Task: estimate the DFT (r2SCAN) result for Ti4FeCo (P4/mmm).
Answer: D(E$_{F}$) 0.94 per eV per atom

Q: What does DFT (r2SCAN) give for Sc$_{2}$AgS$_{4}$ (Fd$\bar{3}$m)?
A: The D(E$_{F}$) is 0.41 per eV per atom.

Task: estimate the DFT (r2SCAN) result for Ga$_{2}$TiZr$_{2}$ (Immm).
Answer: D(E$_{F}$) 0.62 per eV per atom

Q: What does DFT (r2SCAN) give for CuCo$_{2}$Hf (P4/mmm)?
A: The D(E$_{F}$) is 0.39 per eV per atom.

Q: What does DFT (r2SCAN) give for AuFe$_{2}$Y$_{5}$ (I4/mcm)?
A: The D(E$_{F}$) is 0.76 per eV per atom.

Q: What does DFT (r2SCAN) give for Ga$_{4}$PdNiSc$_{2}$ (Amm2)?
A: The D(E$_{F}$) is 0.39 per eV per atom.

Q: What does DFT (r2SCAN) give for AlMnZr$_{2}$ (P4/mmm)?
A: The D(E$_{F}$) is 0.55 per eV per atom.

Q: What does DFT (r2SCAN) give for Ca5Pd6P6 (Pmma)?
A: The D(E$_{F}$) is 0.34 per eV per atom.

Q: What does DFT (r2SCAN) give for Au$_{6}$NbTi (C2/m)?
A: The D(E$_{F}$) is 0.51 per eV per atom.

Task: estimate the DFT (r2SCAN) result for Ru$_{5}$Hf$_{4}$Sc (P4/mmm).
Answer: D(E$_{F}$) 0.23 per eV per atom

Task: estimate the DFT (r2SCAN) result for Zr6ON5 (C2/m).
Answer: D(E$_{F}$) 0.37 per eV per atom

Q: What does DFT (r2SCAN) give for Ca3 Mn1 S8 Y3 (R-3m)?
A: The D(E$_{F}$) is 0.20 per eV per atom.

Q: What does DFT (r2SCAN) give for Zn$_{4}$CuPt$_{3}$Sr$_{2}$ (P$\bar{4}$m2)?
A: The D(E$_{F}$) is 0.35 per eV per atom.

Q: What does r2SCAN+rVV10 give for Al$_{2}$La$_{2}$Se (R$\bar{3}$m)?
A: The D(E$_{F}$) is 0.45 per eV per atom.

Task: estimate the DFT (r2SCAN) result for Ir$_{5}$NiNb$_{2}$ (Amm2).
Answer: D(E$_{F}$) 0.51 per eV per atom

Task: estimate the r2SCAN+rVV10 result for H2 Mn1 Te2 (C2/m).
Answer: D(E$_{F}$) 0.22 per eV per atom

Q: What does DFT (r2SCAN) give for Ir$_{3}$RuV$_{4}$ (Pmc2$_{1}$)?
A: The D(E$_{F}$) is 0.36 per eV per atom.

Task: estimate the DFT (r2SCAN) result for GaSr$_{2}$Si (Amm2).
Answer: D(E$_{F}$) 0.37 per eV per atom

Task: estimate the DFT (r2SCAN) result for AuCu$_{2}$SiS$_{4}$ (I$\bar{4}$2m).
Answer: D(E$_{F}$) 0.77 per eV per atom

Q: What does DFT (r2SCAN) give for Fe$_{3}$ScC (Pm$\bar{3}$m)?
A: The D(E$_{F}$) is 0.68 per eV per atom.

Q: What does DFT (r2SCAN) give for HfTi2Sn (P4/mmm)?
A: The D(E$_{F}$) is 0.96 per eV per atom.

Task: estimate the DFT (r2SCAN) result for Y2RhCu (P4/mmm).
Answer: D(E$_{F}$) 0.59 per eV per atom

Q: What does DFT (r2SCAN) give for Zr2Cu2Ga3 (Cmcm)?
A: The D(E$_{F}$) is 0.25 per eV per atom.

Q: What does DFT (r2SCAN) give for SnGaZn$_{2}$ (I$\bar{4}$2d)?
A: The D(E$_{F}$) is 0.32 per eV per atom.

Task: estimate the DFT (r2SCAN) result for BaIrAl6 (P4/mmm).
Answer: D(E$_{F}$) 0.36 per eV per atom

Task: estimate the DFT (r2SCAN) result for Ga$_{2}$Nb$_{3}$TaC$_{2}$ (P3m1).
Answer: D(E$_{F}$) 0.41 per eV per atom

Task: estimate the DFT (r2SCAN) result for AuY$_{3}$ (Pnma).
Answer: D(E$_{F}$) 0.95 per eV per atom

Task: estimate the DFT (r2SCAN) result for Mg$_{4}$Sc$_{5}$La (P4/mmm).
Answer: D(E$_{F}$) 0.83 per eV per atom

Q: What does DFT (r2SCAN) give for In$_{3}$Pd$_{2}$RhLa$_{3}$ (P$\bar{6}$2m)?
A: The D(E$_{F}$) is 0.69 per eV per atom.

Task: estimate the DFT (r2SCAN) result for Ir$_{2}$HfBa$_{3}$O$_{9}$ (P6$_{3}$/mmc).
Answer: D(E$_{F}$) 0.052 per eV per atom

Q: What does DFT (r2SCAN) give for Au$_{17}$Sc$_{2}$ (R$\bar{3}$m)?
A: The D(E$_{F}$) is 0.39 per eV per atom.

Q: What does DFT (r2SCAN) give for Fe$_{2}$La$_{5}$ (C2/c)?
A: The D(E$_{F}$) is 1.12 per eV per atom.